Compound; Space group; System; Functional; Remark; Frequency of the lowest Γ-point optical mode (negative values denote imaginary frequencies) [cm-1]
Ga₂PAs; Pmn2₁, No. 31; +2% biaxial strain in the (001) plane; MACE-MPA-0 (machine-learned potential); -; 75.58
RuCoAl₂; P4/mmm, No. 123; -; LDA; -; 185.6
Hf₄S₇Se; P3m1, No. 156; -0.75% biaxial strain in the (0001) plane; PBE+D3(BJ); -; 58.50
In₃GaAs₃Bi; Amm2, No. 38; -; MACE-MPA-0 (machine-learned potential); -; 25.45
zirconium germanate; Cmmm, No. 65; -; PBEsol; -; 122.7
rutile (titania); -; -3% biaxial strain in the (001) plane; PW91; -; 56.84
zinc-blende InAs; F-43m; -1.6% biaxial strain in the (001) plane; LDA; -; 217.8
wurtzite GaP; P63mc; -; PBE; -; 80.57
TiBiAl₂O₆; R3, No. 146; -; PET-OMat-S (machine-learned potential); -; 123.9
lanthanum yttrium oxide; P3m1, No. 156; -; PBEsol; -; 119.6
Ti₃V₃GeSi₂; P6̄2m, No. 189; -; PET-OMat-S (machine-learned potential); -; 142.4
NbWS₄; P6̄m2, No. 187; +0.5% biaxial strain in the (0001) plane; GFN1-xTB (tight binding); -; 14.74
Ge₄SSe₃; P4/mmm, No. 123; -; LDA; -; -96.77
Mn4Pd2AlBi; Cm; -; PET-OMat-S (machine-learned potential); not the ground state; 63.80
In₂NAs; P4̄m2, No. 115; -; PBEsol; -; 72.04
Sr₆SnGeO₂; Imm2, No. 44; -; MACE-MPA-0 (machine-learned potential); -; 18.82